Calculated properties

Crystal & Functional & Shortest C–W bond length between adsorbate and surface [Å] & Shortest H–W bond length between adsorbate and surface [Å] & Longest C–H bond in the adsorbed species [Å] & Maximum C–C bond distance in the adsorbate [Å] \\
\hline
CH3CH2CH2 adsorbed on W(110) & rev-vdW-DF2 & 2.26 & 2.02 & 1.17 & 1.53 \\